DFT results

RPBE gives a 6-atom Cu cluster on θ-TaN(0001), with a full layer of NH in the places of the next N (unreacted with the surface) (remark: the same calculation in r2SCAN+rVV10 missed its lab check; a lower flat form between the capping groups may have been missed; an idealized termination) an energy of the heaped or upright form less the flat-lying form of 0.17 eV. ωB97M-V/SMD//B3LYP-D4 gives the fifth transition state in the aqueous cleavage of the Si-N bond of SiF3-N(SiH3)2 (a cluster model of silicon nitride) by NH2O⁻ (3 further explicit waters, etchant at 1 mol/L, associative path; at this point: H transfer) a Si-N Wiberg bond order (bond to the leaving group) of 0.45, an intrinsic atomic orbital charge on the central Si of 1.89 e and an intrinsic atomic orbital charge on the leaving N of -1.23 e. r²SCAN gives a Ga atom (bonded to 4 O at 1.85 to 1.93 Å) in amorphous InGaZnO4 (cooled at 3 K/ps) (defect-free, quenched sample 2) (remark: such values missed their lab check; a learned potential made the glass) a quadrupole coupling C_Q of ⁷¹Ga of 33.3 MHz and a field-gradient asymmetry η of 0.28. ωB97M-V//ωB97X-D3(BJ) gives the gas-phase dissociative electron attachment e⁻ + BMe2(OH) → BMe(OH) + CH3⁻ (remark: not checked against measurements) a thermochemical threshold energy at 0 K of 4.42 eV. rev-vdW-DF2//r²SCAN+rVV10 predicts that the ligand transfer F* + AlCl(CH3)2 → Cl* + AlF(CH3)2, which hands Cl to a top Hf atom (originally bonded to 5 F and 3 O) on m-HfO2(-111) fluorinated to 18.3 F per nm² (1.31 nm² cell) (remark: not checked against measurements; the ligand ends on another atom; the starting site has a lower form; the surface is metastable, as it has a lower form) has a reaction energy (from the separated reactants to the separated products) of 0.09 eV and a desorption energy of the gaseous product of 0.83 eV. r²SCAN + Landauer transport predicts that the CsCl-type RuAl(110)–Cl–CsCl-type RuAl(110) junction with 12.7 Cl atoms per nm² (listed from the bottom up, close-packed rows parallel) (remark: this method missed its lab check on sharp joins of pure metals; an idealized interface; tunneling, so only an order of magnitude; it has moments that may be an artifact) has a specific resistance of 151 fΩ m², a mean electron reflection probability of 99.5 % and a Landauer conductance per area of 0.006609 ×10¹⁵ S/m². r²SCAN predicts that N on Si's site next to Sb on Si's site in diamond cubic Si in Fd-3m (charge 0, C3v symmetry, atom: the defect's N, with 3 Si as neighbours) has an on-site force constant (stiffest axis, with all other atoms held) of 19.5 eV/Å², an on-site force constant (middle axis, with all other atoms held) of 18.9 eV/Å² and an on-site force constant (softest axis, with all other atoms held) of 5.57 eV/Å². ωB97M-V//ωB97X-D3(BJ) gives the gas-phase dissociation GeBr3⁺ → GeBr2⁺ + Br (remark: not checked against measurements) a dissociation energy at 0 K of 2.88 eV. r²SCAN gives As_Si at the coincidence interface of B20 CoSi(001) with O-terminated α-quartz SiO2(0001) (one solute atom per 1.54 nm², matched at 8:7 surface cells, rotated by 0°, SiO2 strained by 2.9% and 1.8%) (remark: not checked against measurements; an idealized interface, with no sites tried inside the SiO2; the partner has distorted; the host has moments that may be an artifact; the interface was relaxed in a higher electronic state; the conductor would break within itself first; the fracture surfaces are metastable; the bare oxygen-rich face may have a lower form) a free-surface segregation energy from a substitutional site in bulk CoSi (negative if bound) (solute on the CoSi fracture surface) of -2.57 eV. LAK on r²SCAN geometries predicts that a Zn atom (bonded to 4 O; 4.00 Å from the defect) at an O vacancy (charge 0; the missing O was bonded to 1 In and 3 Zn; nearest metals Zn at 1.4 Å, Zn at 1.8 Å, In at 2.0 Å, Zn at 2.5 Å and Zn at 3.1 Å) in amorphous In-Zn oxide (In:Zn = 1:3) (remark: such values missed their lab check; a learned potential made the glass; the structure isn't a minimum in HSE06) has a quadrupole coupling C_Q of ⁶⁷Zn of -12.6 MHz. HSE06 on r²SCAN+rVV10 geometries gives an unsupported (010) nanosheet comprising 6 cationic layers of orthorhombic Pca21-ZrO2 (polar axis c, with 2 × (O replaced by NH) on each face per 27 Å² cell) (remark: not checked against measurements; sensitive to the arrangement of H; the k-mesh can miss a band edge) an ionisation energy (mean of both faces) of 6.21 eV, an electron affinity (mean of both faces) of 1.60 eV and a calculated band gap (counting any surface states) of 4.60 eV. r²SCAN+rVV10 gives polar orthorhombic Hf0.25Zr0.75O2 (space group 29) with cation-site Sc at 6.25% and compensating O vacancies on 1.56% of the O sublattice (stress-free, one quasi-random Zr23Hf7Sc2O63 cell, single domain, axis 1 the long one and 3 along the polarization as counted from fluorite) (remark: not checked against measurements) an elastic constant C44 of 83 GPa, an elastic constant C55 of 84 GPa and an elastic constant C66 of 118 GPa. r²SCAN+rVV10 gives wurtzite AlN with Ca on 16.7% of the cation sites and Si on 16.7% of the cation sites (stress-free, one quasi-random Al32Ca8Si8N48 cell) (remark: this method missed its lab check; functionals disagree widely) an electromechanical coupling kt² of 3.7 %. transition-state theory on ωB97M-V//PBE0-D3(BJ) gives the gas-phase reaction Nb(OMe)5 + NH3 → Nb(NH2)(OMe)4 + MeOH (remark: not checked against measurements; the saddle lies below the separated products; the barrier from the reactants' complex may be much higher) a log10 of the rate per molecule in s⁻¹ under 100 Pa of the co-reactant (200 °C) of -0.1, a log10 of the rate per molecule in s⁻¹ under 100 Pa of the co-reactant (300 °C) of 0.2 and a log10 of the rate per molecule in s⁻¹ under 100 Pa of the co-reactant (400 °C) of 0.5. harmonic transition-state theory on optB88-vdW//rev-vdW-DF2 gives the surface reaction Mo(NH2)F3(ads) → Mo(HF)(NH)F2(ads) on Mo/N-terminated β-Mo2N(001) (remark: the same calculation in rev-vdW-DF2 missed its lab check on barriers; only an estimate, as no saddle converged) a log10 of the forward rate constant in s⁻¹ (200 °C) of -8.3, a log10 of the forward rate constant in s⁻¹ (300 °C) of -4.4, a log10 of the forward rate constant in s⁻¹ (400 °C) of -1.5 and a log10 of the backward rate constant in s⁻¹ (300 °C) of 13.1. rev-vdW-DF2//r²SCAN+rVV10 gives Cl-covered Al(110) at a coverage of 2.2 Cl atoms/nm², starting from the clean surface (0.90 nm² cell) (remark: r2SCAN+rVV10 missed its lab check on level shifts) a work function of 5.18 eV and a change in work function from the unmodified surface of 0.92 eV. HSE gives sulfur-site chlorine (Cl_S) in 2H-molybdenum disulfide (remark: a charge may not be stable; this method missed its lab check) a lowest stable charge of -1 e. scalar-relativistic r²SCAN predicts that an isolated pair of neutral Rb and Hg atoms (lowest electronic state found, head-on collision, by centre-of-mass energy) (remark: not checked against measurements) has a distance of closest approach (at 1 eV) of 2.646 Å, a distance of closest approach (at 3 eV) of 2.288 Å, a distance of closest approach (at 10 eV) of 1.876 Å, a distance of closest approach (at 30 eV) of 1.545 Å, a distance of closest approach (at 100 eV) of 1.225 Å and a distance of closest approach (at 300 eV) of 0.969 Å. PBEsol on HSE06 geometries predicts that the titanium–vacancy complex (Ti_Si–v_C) in 4H-silicon carbide (4H polytype, charge +1, spin 1/2, on the hexagonal site of C and the quasi-cubic site of Si, about Cs symmetry, nucleus: C with 4 Si at 1.88 to 1.90 Å, 5.74 Å from the atom with the most spin) has an isotropic ¹³C hyperfine coupling a of 8.04 MHz, an axial ¹³C hyperfine coupling b (A∥ = a + 2b) of 1.36 MHz and a net spin on the atom (in its Voronoi cell) of 0.013 electrons. r²SCAN gives the indium–magnesium complex (In_Zn–Mg_Zn) in B4 zinc oxide (charge +1, atom: O with 1 Mg at 1.99 Å, 2 Zn at 2.01 Å and 1 In at 2.06 Å, 2.0 Å from the defect) a Bader charge of O (ground state) of -1.34 e and a change in the Bader charge of O (from the perfect crystal) of -0.07 e. r²SCAN gives interstitial O in amorphous In-Ga oxide (In:Ga = 1:2) (mean over sites, Fermi level at the conduction band minimum, against ½O2) (remark: a learned potential made the glass; not checked against measurements, and a related check on crystals missed) a formation energy (charge 0) of 0.88 eV and a formation energy (charge -2) of -1.23 eV. ωB97M-V//r²SCAN+rVV10 gives hexafluorobutadiene adsorbed on Si0.5Ge0.5(100)-(2×1), with one H on each dimer atom (coverage 0.82 per nm², reacted: 1 of its C on 1 Ge, 1 of its C on 1 Si, inserted into a surface bond, and in the surface 1 Ge-Si bond opened) (remark: not checked against measurements; one random arrangement of the alloy; other products may be lower) a reactive adsorption energy from the gas (negative if exothermic) of -1.18 eV. HISS predicts that the O-site N dopant in amorphous InGaZnO (In/Ga/Zn = 3/2/1) (Fermi level at the conduction band minimum, against ½N2 and ½O2) (remark: a learned potential made the glass; not checked against measurements, and a related check on crystals missed) has a standard deviation over sites of the formation energy (charge +1) of 0.51 eV and a standard deviation over sites of the formation energy (charge -1) of 0.34 eV. ωB97M(2)//PBE0-D3(BJ) predicts that the gas-phase reaction TiCp(OMe)3 + HF → TiCpF(OMe)2 + MeOH (remark: not checked against measurements) has a reaction enthalpy at 298 K of -45.0 kJ/mol.